First-principles data

β′-ZnCu, Li(Zn) center, 25% Li
functional: r2SCAN meta-GGA
lattice constant a: 2.913 Å
mean distance from the doped site to its 8 nearest neighbours: 2.523 Å
change in volume per atom: -1.045 %

CsCl-type HgLi, Au(Hg) center, 1 in 16
functional: r2SCAN meta-GGA
lattice constant a: 3.279 Å
mean distance from the doped site to its 8 nearest neighbours: 2.745 Å
change in volume per atom: -1.295 %

InAlPAs (space group R3m)
functional: GGA-PBEsol
lattice constant a: 4.073 Å
lattice constant c: 20.09 Å
density: 4.277 g/cm³
mean distance to the nearest neighbour: 2.470 Å
shortest distance between two atoms: 2.442 Å

Ti2CN (space group R-3m), V substituting for Ti, 1 in 14
functional: GGA-PBEsol
lattice constant a: 2.993 Å
lattice constant c: 14.72 Å
mean distance from the doped site to its 6 nearest neighbours: 2.101 Å
change in volume per atom: -0.770 %